Task: estimate the DFT (r2SCAN) result for SrZnB<sub>2</sub>O<sub>5</sub> (C2, #5).
Answer: modulus of rigidity (G) 31 GPa and Young's modulus E 81 GPa

Task: estimate the r2SCAN+rVV10 result for NdNiSnH (Pnma, #62) (remark: 4f moments left out; the magnetic order is undecided).
Answer: net spin moment 0.0 Bohr magnetons per atom

Q: What does DFT (r2SCAN) give for the Nd-Au-Al compound NdAu2Al3 (P6/mmm)?
A: The atomic volume is 19 Å³ per atom.

Task: estimate the DFT (r2SCAN) result for ordered W<sub>0.8</sub>Mo<sub>0.2</sub> (R-3m, #166).
Answer: formation energy per atom 0.0 eV/atom

Task: estimate the r2SCAN+U result for Hf<sub>2</sub>TiO<sub>6</sub> (C2/m, #12).
Answer: formation energy per atom -3.6 eV/atom

Q: What does DFT (r2SCAN) give for LiHf2Re (Fm-3m)?
A: The calculated bandgap energy is 0.0 eV.

Task: estimate the DFT (r2SCAN) result for Re3Fe2Si3 (P63/mcm).
Answer: mean formation energy of a set of vacancies 1.61 eV

Q: What does DFT (r2SCAN) give for La<sub>2</sub>MgSi<sub>2</sub> (P4/mbm, #127)?
A: The modulus of rigidity (G) is 45 GPa and the Young's modulus E is 110 GPa.

Task: estimate the DFT (r2SCAN) result for neutral V<sub>O</sub> in Na<sub>3</sub>CdRh<sub>8</sub>O<sub>16</sub> (Pm, #6) (at the O-rich extreme).
Answer: formation energy E<sub>f</sub> 2.7 eV

Task: estimate the DFT (r2SCAN) result for Sc<sub>3</sub>Ti<sub>5</sub>N<sub>8</sub> (R-3m, #166).
Answer: modulus of rigidity (G) 193 GPa and Young's modulus E 466 GPa

Q: What does DFT (r2SCAN) give for Sr<sub>23</sub>SnNb<sub>4</sub>O<sub>32</sub> (Cm, #8) (NM calculation)?
A: The atomic volume is 18 Å³ per atom.

Task: estimate the RPBE result for the Pd<sub>6</sub>B(001) surface (C2/c, #15).
Answer: energy of hydrogen adsorption with the revised Perdew–Burke–Ernzerhof (RPBE) functional -0.33 eV, ΔE_OH* (RPBE) 0.86 eV and ΔE_H* − ΔE_OH* from RPBE -1.19 eV

Q: What does DFT-PBEsol give for Co<sub>7</sub>Pt (Fm-3m, #225)?
A: The net spin moment is 1.5 Bohr magnetons per atom.

Task: estimate the DFT (r2SCAN) result for Zr2Co17 (P63/mmc).
Answer: net spin moment 1.4 Bohr magnetons per atom

Task: estimate the DFT (r2SCAN) result for Y3Tl (Pm-3m).
Answer: net spin moment 0.5 Bohr magnetons per atom

Q: What does DFT (r2SCAN) give for ThRh5As2 (Immm)?
A: The formation energy per atom is -0.7 eV/atom.

Q: What does DFT (r2SCAN) give for Pu2In3Bi3 (Pmmm)?
A: The B<sub>0</sub> is 52 GPa.

Q: What does r2SCAN+U give for olivine MgFeSiO<sub>4</sub>?
A: The E<sub>f</sub>(V_O) at the surface is 5.57 eV.

Q: What does r2SCAN+rVV10 give for Ba<sub>2</sub>SiS<sub>4</sub> (Pnma, #62)?
A: The energy of the self-trapped hole level above the valence band maximum is 1.21 eV and the E<sub>ST</sub>(h⁺) is 0.39 eV.

Q: What does DFT (r2SCAN) give for Li<sub>i</sub> in ordered Mg<sub>0.5</sub>Cd<sub>0.5</sub>O (R-3m, #166)?
A: The excess volume of the cell with one added Li atom over the pristine cell is 13.1 Å^3 and the change in total cell magnetisation on addition of one lithium atom is 0.00 μB.

Task: estimate the DFT (r2SCAN) result for the Hf<sub>2</sub>Co<sub>2</sub>Zn(100) surface (P4/mbm, #127).
Answer: γ<sub>surf</sub> 1.9 J/m²

Q: What does DFT (r2SCAN) give for the Y<sub>3</sub>CoRh(001) surface (P2<sub>1</sub>/m, #11)?
A: The E<sub>vac</sub> − E<sub>F</sub> is 3.0 eV.

Q: What does r2SCAN, against HSE06's band edges give for Al<sub>i</sub> in ordered Cd<sub>0.25</sub>Zn<sub>0.75</sub>S (P-43m, #215)?
A: The donor ionization energy ΔE<sub>D</sub> from the conduction band edge is 0.41 eV, the acceptor level above the VBM is 2.71 eV and the deepest defect transition level, from the nearer of the VBM and CBM is 1.05 eV.

Task: estimate the DFT (r2SCAN) result for Ti<sub>3</sub>Si<sub>4</sub> (Cmcm, #63).
Answer: net spin moment 0.0 Bohr magnetons per atom

Q: What does DFT (r2SCAN) give for the Ir<sub>2</sub>VSn(112) surface (I4/mmm, #139)?
A: The γ<sub>surf</sub> is 1.6 J/m².

Q: What does r2SCANh give for Ag8Zn16GaAl7O32 (I-42m)?
A: The bandgap calculated with spin–orbit coupling (SOC) is 1.56 eV, the ρ<sub>calc</sub> is 5.75 g/cm^3 and the energy above the lowest-energy combination of other phases is 86 meV/atom.

Task: estimate the DFT (r2SCAN) result for the neodymium gold germanide NdAu2Ge2 (I4/mmm).
Answer: B<sub>0</sub> 104 GPa

Task: estimate the DFT (r2SCAN) result for Ti4NbN5 (I4/m).
Answer: modulus of rigidity (G) 191 GPa and Young's modulus E 474 GPa

Q: What does DFT (r2SCAN) give for TiCuGe (Pnma, #62)?
A: The modulus of rigidity (G) is 65 GPa and the Young's modulus E is 170 GPa.

Task: estimate the r2SCAN+U result for the CaV<sub>5</sub>O<sub>7</sub>(10-1) surface (P2<sub>1</sub>, #4) (remark: with the NH3 split).
Answer: E<sub>ads</sub>(NH<sub>3</sub>) on a metal or metalloid ion -1.90 eV

Q: What does revTPSS give for ScTi<sub>2</sub>Al<sub>5</sub> (I4/mmm, #139)?
A: The net spin moment is 0.0 Bohr magnetons per atom.

Q: What does band alignment (HSE06, as a correction to r2SCAN+rVV10) give for the ordered MgSnAs<sub>0.5</sub>P<sub>1.5</sub>(11-1) surface (C2, #5) (against: TiO2) (remark: about 0.7 eV more on a face of like energy)?
A: The conduction-band discontinuity ΔE<sub>c</sub> with respect to rutile TiO<sub>2</sub> (HSE06) is 1.11 eV.